{"compound": "CaYPd4Al2(11-20) surface", "space_group": "P-6m2, no. 187", "system": "d_slab = 8.6 Å", "method": "DFT-r2SCAN", "DOS within ~0.2 eV of EF [states/eV per atom]": 0.493}
{"compound": "L12 MnNi3", "space_group": "Pm-3m", "method": "DFT-PBEsol", "a [Å]": 3.504, "ρ [g/cc]": 8.916, "average distance from each atom to its closest neighbor [Å]": 2.478, "minimum atomic pair distance r_min [Å]": 2.478, "lab value": "a = 3.58 Å (cP4)"}
{"compound": "WPt2Cu", "space_group": "P4/mmm, no. 123", "method": "PET-MAD-S 1.6 (machine-learned potential)", "remark": "without LO-TO splitting", "top zone-centre optical mode [cm⁻¹]": 211}
{"compound": "ruthenium diboride", "system": "(110)-cut slab, approximately 7 Å thick, with C on the outermost B sites", "method": "rMGGAC", "work function φ [eV]": 5.37}
{"compound": "RbCrSe2", "space_group": "R3m, no. 160", "method": "PET-OMat-S (machine-learned potential)", "bulk elastic modulus [GPa]": 42}
{"compound": "In4As3Sb", "space_group": "P1", "system": "neutral As-on-Sb antisite, 32-atom cell", "method": "DFT-r2SCAN", "average displacement of first-nearest-neighbor atoms away from the defect site [Å]": -0.138, "largest displacement of a host atom [Å]": 0.144}
{"compound": "AgSnMnTe3", "system": "(001)-cut slab, approximately 9 Å thick, indexed in the ordered unit cell, with Se on the outermost Te sites", "method": "DFT-HSE06", "net spin moment [μB/atom]": 0.67}
{"compound": "SrCaMg6", "space_group": "P4/mmm, no. 123", "method": "DFT-r2SCAN", "DOS within ~0.4 eV of EF [states/eV per atom]": 0.528}
{"compound": "HfRe3S4Te4", "space_group": "R3m, no. 160", "system": "neutral tellurium-on-rhenium antisite (Te_Re), supercell size: 24 atoms, reference: pure elements", "method": "DFT-PBEsol", "E_form [eV]": 3.22}
{"compound": "La2AlSi(100) surface", "space_group": "P2_1/m, no. 11", "system": "d_slab = 5.8 Å", "method": "DFT-PBEsol", "surface energy σ [J m⁻²]": 1.10}
{"compound": "Nb3Al2C", "space_group": "P4_132, no. 213", "system": "selenium replacing carbon (Se_C), 1/4 substitution", "method": "DFT (LDA)", "computed electronic gap between occupied and empty levels [eV]": 0.000}
{"compound": "Hf2TaAu", "space_group": "P4/mmm", "system": "(110) surface, 9.5 Å film", "method": "DFT-PBEsol", "DOS within ~0.2 eV of EF [states/eV per atom]": 1.084}
{"compound": "LaInAl", "space_group": "Pnma, no. 62", "method": "vdW-DF-cx", "DOS within ~0.4 eV of EF [states/eV per atom]": 0.691}
{"compound": "RbTlIn2Cl4", "space_group": "P2/m, no. 10", "system": "cesium replacing rubidium (Cs_Rb), 1/4 substitution", "method": "LAK", "remark": "doubtful: it includes the strain energy of another functional's geometry", "ΔE_sub [eV]": -0.05}
{"compound": "Ni2Cu3In5", "space_group": "Cm, no. 8", "method": "MACE-MPA-0 (machine-learned potential)", "bulk elastic modulus [GPa]": 87}
{"compound": "CeCu2Si2(100) surface", "space_group": "I4/mmm, no. 139", "system": "d_slab = 6.0 Å", "method": "DFT-r2SCAN", "remark": "doubtful", "DOS within ~0.2 eV of EF [states/eV per atom]": 1.416}
{"compound": "Rb2NaMnO4(010) surface", "space_group": "P2_1/m, no. 11", "system": "d_slab = 14.9 Å", "method": "DFT-r2SCAN", "net spin moment [μB/atom]": 0.25}
{"compound": "MnSnSe4", "space_group": "C2/m, no. 12", "system": "neutral selenium vacancy (V_Se) (next to 2 Mn and 1 Sn), calculated in a cell of 36 atoms", "method": "HSEsol", "total spin moment per cell [μB]": 19.92, "largest local magnetic moment (spin contribution) [μB]": 4.048}
{"compound": "LaY2Cu2Al7", "space_group": "C2/m", "method": "DFT-r2SCAN", "DOS within ~0.4 eV of EF [states/eV per atom]": 0.377}
{"compound": "MgPbSe2", "space_group": "C2/m, no. 12", "system": "sulfur replacing selenium (S_Se) (next to 3 Mg and 3 Pb), 1/16 substitution", "method": "DFT-HSE06", "computed largest energy gap near the Fermi level [eV]": 1.274, "computed electronic gap between occupied and empty levels [eV]": 1.274}
{"compound": "CaLaPdAu", "space_group": "F-43m", "method": "DFT-r2SCAN", "a [Å]": 7.295, "ρ [g/cc]": 8.254, "average distance from each atom to its closest neighbor [Å]": 3.159, "minimum atomic pair distance r_min [Å]": 3.159}
{"compound": "InVSe2", "space_group": "P-6m2, no. 187", "system": "cadmium replacing indium (Cd_In), 1/9 substitution", "method": "DFT-r2SCAN", "ΔE_sub [eV]": 0.17}
{"compound": "ZrVO4", "space_group": "P2/c", "system": "neutral Zr-on-V antisite, 24-atom cell", "method": "r2SCAN+rVV10", "total spin moment per cell [μB]": 3, "largest local magnetic moment (spin contribution) [μB]": 0.832}
{"compound": "Ga2PSb", "system": "(010)-cut slab, thickness ≈ 7 Å, indexed as {11-20} in the underlying hexagonal cell, In substituted for the outermost Ga", "method": "DFT (LDA)", "work function φ [eV]": 4.54}
{"compound": "strontium nickel tungstate", "space_group": "I4/m, no. 87", "system": "copper replacing nickel (Cu_Ni), 1/4 substitution", "method": "DFT-r2SCAN", "remark": "doubtful: the cell's symmetry or starting geometry may have kept it from a lower structure", "a [Å]": 5.588, "lattice parameter c [Å]": 7.891}
{"compound": "Ta2NbW4", "space_group": "Cm, no. 8", "system": "neutral tungsten vacancy (V_W) (site 3 of 4), calculated in a cell of 28 atoms", "method": "OFR2", "DOS within ~0.4 eV of EF [states/eV per atom]": 0.760}
{"compound": "V2Sn(101) surface", "space_group": "I4/mmm, no. 139", "system": "d_slab = 15.2 Å", "method": "DFT-HSE06", "DOS within ~0.2 eV of EF [states/eV per atom]": 0.574}
{"compound": "YAlN2(100) surface", "space_group": "Pna2_1, no. 33", "system": "d_slab = 11.9 Å", "method": "HISS+SOC", "remark": "doubtful: it includes the strain energy of another functional's geometry", "surface energy σ [J m⁻²]": 1.53}
{"compound": "Ag4Cu5", "space_group": "P-1, no. 2", "method": "DFT-r2SCAN", "a [Å]": 4.618, "b-axis length [Å]": 4.726, "lattice parameter c [Å]": 6.146, "ρ [g/cc]": 9.766, "average distance from each atom to its closest neighbor [Å]": 2.570, "minimum atomic pair distance r_min [Å]": 2.470}
{"compound": "Sc2SiGeO7", "space_group": "Imma", "method": "DFT-r2SCAN", "average volume per atom [Å³ per atom]": 9.6}
{"compound": "scheelite-type cesium pertechnetate(001) surface", "system": "d_slab = 13.9 Å", "method": "DFT (LDA)", "remark": "doubtful: it includes the strain energy of another functional's geometry", "surface energy σ [J m⁻²]": 0.19}
{"compound": "MgPd4Sn2(0001) surface", "space_group": "R-3m, no. 166", "system": "d_slab = 14.5 Å", "method": "HISS", "remark": "doubtful: it includes the strain energy of another functional's geometry", "surface energy σ [J m⁻²]": 0.64}